Crystal & Case & Theory & Remark & Result \\
\hline
interstitial H in amorphous In-Ga-Zn oxide (In:Ga:Zn = 5:1:6) & 162-atom sample no. 5, Fermi level at the conduction band minimum, against ½H2 & r²SCAN & a learned potential made the glass; not checked against measurements; the trap may ionise in a larger cell & energy of formation at the most favourable site as a hydroxyl group with two neighbouring trapped electrons (charge -1) 0.28 eV \\
amorphous indium gallium zinc oxide (In:Ga:Zn = 1:1:2 in atomic ratio) with interstitial hydrogen & N = 162 atoms, sample 6, E$_{F}$ − E$_{CBM}$ = 0, with respect to ½H$_{2}$ & HSE06 (relaxed in HSE06) & a learned potential made the glass; not checked against measurements & lowest defect formation energy over all sites, charge state +1 -1.03 eV; minimum formation energy across sites in the -1 charge state, excluding non-hydride configurations at -1 0.47 eV \\
oxygen vacancy (V_O) in amorphous indium gallium zinc oxide with In:Ga:Zn = 1:3:2 & N = 168 atoms, sample 7, E$_{F}$ − E$_{CBM}$ = 0, with respect to ½O$_{2}$ & DD-PBE0 & a learned potential made the glass; not checked against measurements & lowest defect formation energy over all sites, charge state +2 4.31 eV; lowest defect formation energy over all sites, charge state 0 2.41 eV \\
an O vacancy in amorphous In-Ga-Zn oxide (In:Ga:Zn = 2:3:1) & 174-atom sample no. 1, Fermi level at the conduction band minimum, against ½O2 & HISS & a learned potential made the glass; not checked against measurements & lowest defect formation energy over all sites, charge state +2 3.19 eV; lowest defect formation energy over all sites, charge state 0 2.84 eV \\
an O vacancy in amorphous InGaZnO4 (cooled at 3 K/ps) & 168-atom sample no. 1, Fermi level at the conduction band minimum, against ½O2 & HSE06 (relaxed in HSE06) & a learned potential made the glass; not checked against measurements; corrected for the glass's own relaxation & lowest defect formation energy over all sites, charge state +2 2.25 eV \\
O-vacancy defect in an a-In-Zn-O film composition of In:Zn = 5:1 (atomic) & N = 174 atoms, sample 4, E$_{F}$ − E$_{CBM}$ = 0, with respect to ½O$_{2}$ & HSE06 (relaxed in HSE06) & a learned potential made the glass; not checked against measurements & lowest defect formation energy over all sites, charge state +2 1.12 eV; lowest defect formation energy over all sites, charge state 0 2.13 eV \\
interstitial H in amorphous In-Ga oxide (In:Ga = 2:1) & 180-atom sample no. 1, Fermi level at the conduction band minimum, against ½H2 & DD-PBE0 & a learned potential made the glass; not checked against measurements & lowest defect formation energy over all sites, charge state +1 -1.00 eV; minimum formation energy across sites in the -1 charge state, excluding non-hydride configurations at -1 0.77 eV; energy of formation at the most favourable site as a hydroxyl group with two neighbouring trapped electrons (charge -1) -0.10 eV \\
oxygen vacancy (V_O) in amorphous indium gallium zinc oxide with In:Ga:Zn = 4:1:1 & N = 174 atoms, sample 1, E$_{F}$ − E$_{CBM}$ = 0, with respect to ½O$_{2}$ & DD-PBE0 & a learned potential made the glass; not checked against measurements & lowest defect formation energy over all sites, charge state 0 2.44 eV \\
O-vacancy defect in an a-In-Ga-O film composition of In:Ga = 1:1 (atomic) & N = 180 atoms, sample 6, E$_{F}$ − E$_{CBM}$ = 0, with respect to ½O$_{2}$ & HSE06 (relaxed in HSE06) & a learned potential made the glass; not checked against measurements & lowest defect formation energy over all sites, charge state +2 2.02 eV; lowest defect formation energy over all sites, charge state 0 2.65 eV \\
oxygen vacancy in amorphous In$_{2}$O$_{3}$ & N = 180 atoms, sample 6, E$_{F}$ − E$_{CBM}$ = 0, with respect to ½O$_{2}$ & r²SCAN & a learned potential made the glass; not checked against measurements; corrected for the glass's own relaxation & lowest defect formation energy over all sites, charge state +2 1.22 eV \\
amorphous indium gallium zinc oxide (In:Ga:Zn = 2:2:1 in atomic ratio) with interstitial hydrogen & N = 168 atoms, sample 6, E$_{F}$ − E$_{CBM}$ = 0, with respect to ½H$_{2}$ & HSE06 & a learned potential made the glass; not checked against measurements & lowest defect formation energy over all sites, charge state +1 -1.11 eV; minimum formation energy across sites in the -1 charge state, excluding non-hydride configurations at -1 0.48 eV \\
O-vacancy defect in an a-In-Zn-O film composition of In:Zn = 1:1 (atomic) & N = 162 atoms, sample 5, E$_{F}$ − E$_{CBM}$ = 0, with respect to ½O$_{2}$ & HSE06 & a learned potential made the glass; not checked against measurements; corrected for the glass's own relaxation & lowest defect formation energy over all sites, charge state +2 1.59 eV \\
oxygen vacancy (V_O) in amorphous indium gallium zinc oxide with In:Ga:Zn = 1:2:1 & N = 171 atoms, sample 6, E$_{F}$ − E$_{CBM}$ = 0, with respect to ½O$_{2}$ & DD-PBE0 & a learned potential made the glass; not checked against measurements & lowest defect formation energy over all sites, charge state +2 3.37 eV; lowest defect formation energy over all sites, charge state 0 2.52 eV \\
hydrogen interstitial (H_i) in amorphous Ga-Zn oxide with Ga:Zn = 5:1 & N = 174 atoms, sample 7, E$_{F}$ − E$_{CBM}$ = 0, with respect to ½H$_{2}$ & HISS & a learned potential made the glass; not checked against measurements; includes a lasting rearrangement of the glass & energy of formation at the most favourable site as a hydroxyl group with two neighbouring trapped electrons (charge -1) -0.09 eV \\
an O vacancy in amorphous In-Ga oxide (In:Ga = 3:1) & 180-atom sample no. 7, Fermi level at the conduction band minimum, against ½O2 & HSE06 & a learned potential made the glass; not checked against measurements & lowest defect formation energy over all sites, charge state +2 1.25 eV; lowest defect formation energy over all sites, charge state 0 2.41 eV \\
interstitial H in amorphous In-Ga oxide (In:Ga = 1:5) & 180-atom sample no. 4, Fermi level at the conduction band minimum, against ½H2 & r²SCAN & a learned potential made the glass; not checked against measurements & lowest defect formation energy over all sites, charge state +1 -0.72 eV; minimum formation energy across sites in the -1 charge state, excluding non-hydride configurations at -1 0.17 eV \\
amorphous indium gallium zinc oxide (In:Ga:Zn = 3:1:2 in atomic ratio) with interstitial hydrogen & N = 168 atoms, sample 2, E$_{F}$ − E$_{CBM}$ = 0, with respect to ½H$_{2}$ & HISS & a learned potential made the glass; not checked against measurements; includes a lasting rearrangement of the glass & energy of formation at the most favourable site as a hydroxyl group with two neighbouring trapped electrons (charge -1) 0.03 eV \\
oxygen vacancy (V_O) in amorphous indium gallium zinc oxide with In:Ga:Zn = 1:3:6 & N = 154 atoms, sample 2, E$_{F}$ − E$_{CBM}$ = 0, with respect to ½O$_{2}$ & HISS & a learned potential made the glass; not checked against measurements; corrected for the glass's own relaxation & lowest defect formation energy over all sites, charge state +2 2.95 eV \\
O-vacancy defect in an a-In-Zn-O film composition of In:Zn = 1:5 (atomic) & N = 150 atoms, sample 5, E$_{F}$ − E$_{CBM}$ = 0, with respect to ½O$_{2}$ & DD-PBE0 & a learned potential made the glass; not checked against measurements & lowest defect formation energy over all sites, charge state +2 2.76 eV; lowest defect formation energy over all sites, charge state 0 2.27 eV \\
oxygen vacancy in amorphous Ga$_{2}$O$_{3}$ & N = 180 atoms, sample 4, E$_{F}$ − E$_{CBM}$ = 0, with respect to ½O$_{2}$ & DD-PBE0 & a learned potential made the glass; not checked against measurements & lowest defect formation energy over all sites, charge state 0 2.98 eV \\
O-vacancy defect in an a-In-Zn-O film composition of In:Zn = 1:2 (atomic) & N = 156 atoms, sample 2, E$_{F}$ − E$_{CBM}$ = 0, with respect to ½O$_{2}$ & HISS & a learned potential made the glass; not checked against measurements; corrected for the glass's own relaxation & lowest defect formation energy over all sites, charge state +2 2.50 eV; lowest defect formation energy over all sites, charge state 0 2.68 eV \\
hydrogen interstitial (H_i) in amorphous In-Ga oxide with In:Ga = 1:2 & N = 180 atoms, sample 2, E$_{F}$ − E$_{CBM}$ = 0, with respect to ½H$_{2}$ & HSE06 & a learned potential made the glass; not checked against measurements & lowest defect formation energy over all sites, charge state +1 -0.76 eV; minimum formation energy across sites in the -1 charge state, excluding non-hydride configurations at -1 0.78 eV; energy of formation at the most favourable site as a hydroxyl group with two neighbouring trapped electrons (charge -1) -0.14 eV \\
hydrogen interstitial (H_i) in amorphous Ga-Zn oxide with Ga:Zn = 2:1 & N = 168 atoms, sample 6, E$_{F}$ − E$_{CBM}$ = 0, with respect to ½H$_{2}$ & HSE06 (relaxed in HSE06) & a learned potential made the glass; not checked against measurements; includes a lasting rearrangement of the glass & energy of formation at the most favourable site as a hydroxyl group with two neighbouring trapped electrons (charge -1) 0.04 eV \\
amorphous indium gallium zinc oxide (In:Ga:Zn = 1:1:4 in atomic ratio) with interstitial hydrogen & N = 156 atoms, sample 6, E$_{F}$ − E$_{CBM}$ = 0, with respect to ½H$_{2}$ & HSE06 & a learned potential made the glass; not checked against measurements & lowest defect formation energy over all sites, charge state +1 -0.99 eV; minimum formation energy across sites in the -1 charge state, excluding non-hydride configurations at -1 0.65 eV; energy of formation at the most favourable site as a hydroxyl group with two neighbouring trapped electrons (charge -1) 0.44 eV \\
oxygen vacancy (V_O) in amorphous indium gallium zinc oxide with In:Ga:Zn = 2:1:2 & N = 161 atoms, sample 6, E$_{F}$ − E$_{CBM}$ = 0, with respect to ½O$_{2}$ & HSE06 (relaxed in HSE06) & a learned potential made the glass; not checked against measurements & lowest defect formation energy over all sites, charge state +2 1.72 eV; lowest defect formation energy over all sites, charge state 0 2.47 eV \\
amorphous indium gallium zinc oxide (In:Ga:Zn = 5:1:3 in atomic ratio) with interstitial hydrogen & N = 168 atoms, sample 4, E$_{F}$ − E$_{CBM}$ = 0, with respect to ½H$_{2}$ & HSE06 (relaxed in HSE06) & a learned potential made the glass; not checked against measurements; includes a lasting rearrangement of the glass & energy of formation at the most favourable site as a hydroxyl group with two neighbouring trapped electrons (charge -1) 0.35 eV \\
an O vacancy in amorphous In-Ga-Zn oxide (In:Ga:Zn = 4:2:3) & 168-atom sample no. 6, Fermi level at the conduction band minimum, against ½O2 & DD-PBE0 & a learned potential made the glass; not checked against measurements & lowest defect formation energy over all sites, charge state 0 2.43 eV \\
O-vacancy defect in an a-Ga-Zn-O film composition of Ga:Zn = 1:5 (atomic) & N = 150 atoms, sample 7, E$_{F}$ − E$_{CBM}$ = 0, with respect to ½O$_{2}$ & HSE06 & a learned potential made the glass; not checked against measurements; corrected for the glass's own relaxation & lowest defect formation energy over all sites, charge state +2 2.47 eV \\
amorphous indium gallium zinc oxide (In:Ga:Zn = 3:1:1 in atomic ratio) with interstitial hydrogen & N = 168 atoms, sample 5, E$_{F}$ − E$_{CBM}$ = 0, with respect to ½H$_{2}$ & HSE06 & a learned potential made the glass; not checked against measurements; includes a lasting rearrangement of the glass & energy of formation at the most favourable site as a hydroxyl group with two neighbouring trapped electrons (charge -1) -0.07 eV \\
hydrogen interstitial (H_i) in amorphous Ga-Zn oxide with Ga:Zn = 1:1 & N = 162 atoms, sample 3, E$_{F}$ − E$_{CBM}$ = 0, with respect to ½H$_{2}$ & HISS & a learned potential made the glass; not checked against measurements & lowest defect formation energy over all sites, charge state +1 -0.22 eV; minimum formation energy across sites in the -1 charge state, excluding non-hydride configurations at -1 -0.84 eV \\
oxygen vacancy (V_O) in amorphous indium gallium zinc oxide with In:Ga:Zn = 10:1:1 & N = 177 atoms, sample 2, E$_{F}$ − E$_{CBM}$ = 0, with respect to ½O$_{2}$ & HISS & a learned potential made the glass; not checked against measurements & lowest defect formation energy over all sites, charge state +2 2.05 eV; lowest defect formation energy over all sites, charge state 0 2.90 eV \\
an O vacancy in amorphous Ga-Zn oxide (Ga:Zn = 1:2) & mean over samples, Fermi level at the conduction band minimum, against ½O2 & HSE06 (relaxed in HSE06) & a learned potential made the glass; not checked against measurements & lowest defect formation energy over all sites, charge state +2 3.13 eV; lowest defect formation energy over all sites, charge state 0 2.82 eV \\